LDA predicts that CaTiO3 perovskite, Ca site shared with 1 Bi and 1 K per 8 formula units (lowest-energy configuration found, zero stress, space group Pm, pseudocubic axes with a ≤ b ≤ c) (remark: not checked against measurements; the perovskite cell's tilts and polarity may come from its cation order; functionals give different space groups; the cell is polar, so this may be a frozen ferroelectric's response; includes local shifts around the defects) has an ionic polarization from formal charges of 34.5 μC/cm².
PBEsol gives perovskite CaTiO3 with 1 Bi for Ca and 1 Na for Ca in 8 formula units (lowest arrangement found, stress-free, space group Pm, pseudocubic axes a ≤ b ≤ c) (remark: not checked against measurements; the perovskite cell's tilts and polarity may come from its cation order; the cell is polar, so this may be a frozen ferroelectric's response; includes local shifts around the defects) an ionic polarization from formal charges of 13.5 μC/cm².